First-principles data

According to rev-vdW-DF2, the elementary step Ir(CH₂CHCH₂)(CO)₂* + * → Ir(CH₂CHCH₂)(CO)* + CO* on Ir(111) has a breaking Ir-C bond distance at the TS of 3.12 angstrom, a magnitude of the imaginary vibrational wavenumber at the saddle point, slab kept rigid of 49 cm^-1, a q_ads(TS), net Bader charge of -0.05 e and a ZPE correction to the forward barrier of -0.02 eV.
According to rev-vdW-DF2, the reaction Ir(C2H4)(Cp)* → Ir(C2H4)* + (Cp)* on Al/Ir-terminated IrAl(110) has a breaking Ir-C bond distance at the TS of 2.63 angstrom, a magnitude of the imaginary vibrational wavenumber at the saddle point, slab kept rigid of 24 cm^-1, a q_ads(TS), net Bader charge of -1.29 e and a ZPE correction to the forward barrier of -0.04 eV.